Simulation summary

Within HSE06, In2Ga3NAs4 [R3m] (+3% biaxial strain in the (0001) plane, other dimensions held) is found to have a computed band gap of 0.00 eV.
Sc3In2N5 [C2/m] was studied in HISS, where its computed band gap equals 3.16 eV.